Calculated properties

Calculations on rhombohedral PdCo$_3$ (space group R-3m, no. 166) (biaxial ε$_∥$ = -2.25%, (0001) plane) with PBE (remark: doubtful) yield an energy relative to the unstrained cell of 16.11 meV/atom.
Calculations on 2H-WSe2 (space group P63/mmc) (+0.5% biaxial strain in the (0001) plane) with GFN1-xTB (tight binding) yield an energy relative to the unstrained cell of 0.593 meV/atom and a mean in-plane stress, positive in tension of 0.985 GPa.
Calculations on cubic SrTiO3 (space group Pm-3m) (+2% biaxial strain in the (111) plane) with PBE yield a lowest optical phonon at the zone centre (negative if imaginary) of -194.2 cm⁻¹, a mean electronic relative permittivity of 6.438 and a long-wavelength refractive index (mean over directions) of 2.537. Experiment gives unstrained SrTiO3 (Pm-3m) a refractive index of 2.3977 (at 610 nm). Experiment gives unstrained SrTiO3 (perovskite, Pm-3m) an electronic permittivity of 5.2.
Calculations on cubic Li$_6$MgCl$_8$ (space group Fm-3m, no. 225) with PET-OMAD-S (machine-learned potential) yield a lowest optical phonon at the zone centre (negative if imaginary) of 109.7 cm⁻¹.